DFT results

formula  symmetry  case  functional  specific surface energy [J/m2]
Bi3AsTe2  C2/c  (001) surface  r²SCAN+rVV10  0.3